{"compound": "K2CsOBr", "space_group": "P4/mmm", "method": "DFT (PBEsol)", "remark": "without LO-TO splitting", "highest-frequency Γ mode without LO–TO splitting [1/cm]": 222}